Compound	Space group	Theory	Result
tetragonal Pt2CrAl	P4/mmm, #123	r2SCAN + SOC	MAE/V 8.91 MJ/m³; magneto-crystalline anisotropy energy E_MCA 3.3 meV per magnetic atom
orthorhombic La2GaSbO7	Imma, #74	r2SCAN	bulk/shear modulus ratio 2.15; vl 6.50 km/s; speed of sound (transverse waves) 3.48 km/s; average sound speed v_avg 3.89 km/s; Debye temperature 489 K; κph,min 1.3 W/(m·K)
trigonal NaTbSnCl6	P-31c, #163	r2SCAN+rVV10	distance between the nearest terbium and chlorine atoms 2.65 Å; distance between the nearest sodium and chlorine atoms 2.75 Å; distance between the nearest tin and chlorine atoms 2.84 Å
CrTiV2O10	P-4m2	r2SCAN+rVV10	average QTAIM charge of Cr 2.23 e; average QTAIM charge of Ti 2.29 e; average QTAIM charge of V 2.33 e; average QTAIM charge of O -0.92 e
tetragonal La2PdZn3Al4	P-4m2, #115	r2SCAN	distance between the nearest palladium and aluminum atoms 2.53 Å; distance between the nearest zinc and aluminum atoms 2.53 Å; distance between the nearest lanthanum and zinc atoms 3.29 Å
orthorhombic La2NiSn3	Pmm2, #25	r2SCAN	interband imaginary permittivity ε″ at 3 eV 12; interband imaginary permittivity ε″ at 5 eV 8.6
lead vanadate fluorapatite (Pb5V3O12F)	-	r2SCAN shifted to the HSE06 gap	photon energy at which the direct absorption coefficient reaches 1 μm⁻¹ 4.25 eV; calculated absorption onset energy minus bandgap 0.20 eV; photon energy at which the direct absorption coefficient reaches 10 μm⁻¹ 4.31 eV; optical absorption coefficient for vertical transitions at a wavelength of 589 nm 0.00 per μm; maximum theoretical PV efficiency for a 0.5-micrometer-thick absorber (direct absorption only) 0.0 %
tetragonal BaIn6Ga2	P4/mmm, #123	r2SCAN	number of electrons in occupied 5p states per Ba atom 5.9; EF-referenced center of mass of the occupied Ba 5p partial DOS -13.90 eV; number of electrons in occupied 5s states per In atom 1.2; EF-referenced center of mass of the occupied In 5s partial DOS -4.71 eV; number of electrons in occupied 5p states per In atom 1.8; EF-referenced center of mass of the occupied In 5p partial DOS -3.47 eV
LaAu11Al	C2/m	r2SCAN	E_f -0.33 eV per atom
hexagonal CePt3Be2	P6/mmm, #191	r2SCAN	average QTAIM charge of Ce 1.67 e; average QTAIM charge of Pt -1.60 e; average QTAIM charge of Be 1.56 e
rhombohedral BaSn2I6	R-3m, #166	r2SCAN+rVV10	E_f -0.98 eV per atom
TaNiAs2	Pnma	r2SCAN	DOS(EF) 0.33 per eV per atom
triclinic C14H16Cl2PtS2	P-1, #2	r2SCAN+rVV10	energy above the ground-state hull 126 meV per atom; energy of cohesion 4.69 eV per atom; theoretical density 2.22 g/cm^3; SOC-corrected formation energy -0.111 eV per atom
La5As4Te	Immm	r2SCAN+rVV10	number of electrons in occupied 5d states per La atom 1.9; number of electrons in occupied 4f states per La atom 0.2; EF-referenced center of mass of the occupied La 4f partial DOS -2.04 eV; number of electrons in occupied 4s states per As atom 1.5; EF-referenced center of mass of the occupied As 4s partial DOS -10.27 eV; number of electrons in occupied 4p states per As atom 3.8
triclinic C10H16N2S4	P-1, #2	r2SCAN+rVV10	electron band mass 7.50 m0
monoclinic Al2O3	P2/c, #13	r2SCAN	average QTAIM charge of Al 2.58 e; average QTAIM charge of O -1.72 e
hexagonal Sr2Ca3Si7	P-62m, #189	r2SCAN	plasma frequency ωp 2.49 eV; root mean square (RMS) electron velocity on the Fermi surface 4.86 ×10⁵ m/s; ρλ 39.9 ×10⁻¹⁶ Ω m²; smallest principal plasma frequency 1.15 eV; ħω_p (max) 4.00 eV; product of resistivity and electron mean free path along the most favourable axis 16.1 ×10⁻¹⁶ Ω m²
tetragonal BaPdCuP2	I-4m2, #119	r2SCAN	L* (CIELAB colour) 70; a* (CIELAB colour) 0.00; b* -2; CIE 1976 a,b chroma 2
tetragonal Y4Rh2Zn	P4/mmm, #123	r2SCAN	L* (CIELAB colour) 71; a* (CIELAB colour) 15; b* 3; CIE 1976 a,b chroma 15
tetragonal CoRu3Ga4	P4/mmm, #123	r2SCAN	elastic stiffness constant C11 298 GPa; elastic stiffness constant C12 161 GPa; elastic stiffness constant C13 157 GPa; elastic stiffness constant C33 320 GPa; elastic stiffness constant C44 117 GPa; elastic stiffness constant C66 125 GPa
orthorhombic La4Te2S3	Cmce, #64	r2SCAN+rVV10	mean La Bader volume 22.7 Å³; mean Te Bader volume 39.0 Å³; mean S Bader volume 27.2 Å³
monoclinic CuPdP2O7	C2, #5	r2SCAN	net spin moment 0.00 μ_B/atom
monoclinic TlPb2PuBr8	P2/m, #10	r2SCAN+U	number of electrons in occupied 6d states per Pu atom 1.8; number of electrons in occupied 5f states per Pu atom 5.2; band center ε_5f − E_VBM of occupied Pu states -0.71 eV; number of electrons in occupied 4p states per Br atom 5.4; band center ε_4p − E_VBM of occupied Br states -1.96 eV
tetragonal MgPd5Ag2	I4/mmm, #139	r2SCAN	Vzz at the Mg nucleus -0.04 ×10²¹ V/m²; Vzz at the Ag nucleus -1.46 ×10²¹ V/m²; EFG asymmetry parameter η at the Ag site 0.00